| Crystal | Space group | Functional | Remark | Result |
|---|---|---|---|---|
| Fr2UTe3O12 | R-3m | HSE06 | - | theoretical Eg 0.00 eV |
| Ca2Rh2Zn3 | C2/m | r2SCAN | metallic, and in good metals electrons carry most of the heat | Pugh's ratio B/G 2.21; longitudinal acoustic velocity 4.18 km/s; shear wave velocity 2.22 km/s; average sound velocity 2.49 km/s; Debye temperature 277 K; minimum lattice contribution to the thermal conductivity 0.67 W/m-K |
| FeCoPd4 | P4/mmm | r2SCAN | - | N_3d(EF) of Fe in states/(eV·Fe atom) 0.67; N_3d(EF) of Co in states/(eV·Co atom) 1.07; N_4d(EF) of Pd in states/(eV·Pd atom) 0.31 |
| ScMgRh2 | P4/mmm | r2SCAN | - | Vzz(Sc) -0.13 ×10²¹ V/m²; ηQ(Sc) 0.00; Sc quadrupolar coupling magnitude 0.698 MHz; highest NQR transition frequency for Sc 0.150 MHz; Vzz(Mg) -0.01 ×10²¹ V/m²; Vzz(Rh) 0.31 ×10²¹ V/m² |
| LaGaF6 | Fm-3m | r2SCAN | - | Pugh's ratio B/G 2.78; longitudinal acoustic velocity 5.93 km/s; shear wave velocity 2.93 km/s; average sound velocity 3.28 km/s; Debye temperature 368 K; minimum lattice contribution to the thermal conductivity 0.93 W/m-K |
| NaBi3O4At2 | Amm2 | r2SCAN shifted to the HSE06 gap | - | refractive index n along [100] at λ = 589 nm 2.89; index of refraction along b at a wavelength of 589 nm 2.90; real part of the refractive index for E ∥ c at 589 nm 2.59 |
| Ti3Pd4Sb4 | I-42m | r2SCAN + SOC | - | valence-band spin splitting Δv 1 meV; spin-splitting parameter α of the valence band 0.09 eV Å; spin-orbit-induced spin splitting in the conduction band 5 meV; conduction band spin splitting parameter αc 0.08 eV Å |
| Cu2Cr3AsS8 | R-3m | r2SCAN | - | magnetic moment per atom 0.56 Bohr magnetons per atom |
| Mg5RhAu | P4/mmm | r2SCAN | - | modulus of rigidity (G) 26.8 GPa; Young's modulus E 71.1 GPa; Poisson's coefficient ν 0.32; theoretical density 5.22 g/cc; K 67.5 GPa; A^U 0.83 |
| Na5FeO4 | Pbca | r2SCAN+U shifted to the HSE06 gap | - | n(0) 1.69; high-frequency dielectric constant 2.85; RI at 589 nm 1.74; long-wavelength birefringence 0.020; birefringence at 589 nm 0.022; Abbe number Vd 19 |
| Ni8GaSb2 | C2/m | r2SCAN | - | Sb quadrupolar coupling magnitude 130 MHz; highest NQR transition frequency for Sb 34.9 MHz |
| β-NaSn | - | r2SCAN + SOC | - | valence-band spin splitting Δv 0.00 meV; spin-splitting parameter α of the valence band 0.00 eV Å; spin-orbit-induced spin splitting in the conduction band 0.00 meV; conduction band spin splitting parameter αc 0.00 eV Å |
| InPaBr6 | C2/m | r2SCAN+rVV10 | - | 5s orbital population per In atom (occupied states) 1.9; mean energy of the filled indium 5s states measured from the valence band edge -2.09 eV; 5p orbital population per In atom (occupied states) 0.8; 6d orbital population per Pa atom (occupied states) 2.6; 5f orbital population per Pa atom (occupied states) 1.6; mean energy of the filled protactinium 5f states measured from the valence band edge -1.79 eV |
| BaYMn2O5 | P4/nmm | r2SCAN+U | - | 2p orbital population per O atom (occupied states) 5.1; EF-referenced center of mass of the occupied O 2p partial DOS -4.11 eV |
| Ho3Rh3Ga8 | Immm | r2SCAN | - | 5d orbital population per Ho atom (occupied states) 2.1; EF-referenced center of mass of the occupied Ho 5d partial DOS -2.69 eV; 4d orbital population per Rh atom (occupied states) 8.4; EF-referenced center of mass of the occupied Rh 4d partial DOS -2.63 eV; 4s orbital population per Ga atom (occupied states) 1.0; EF-referenced center of mass of the occupied Ga 4s partial DOS -6.99 eV |
| Ba3CaTc2N6 | P-3m1 | r2SCAN shifted to the HSE06 gap | - | n(0) 2.40; high-frequency dielectric constant 5.77; RI at 589 nm 2.62; long-wavelength birefringence 0.172; birefringence at 589 nm 0.173; direct optical absorption onset E_onset at 1 μm⁻¹ 2.38 eV |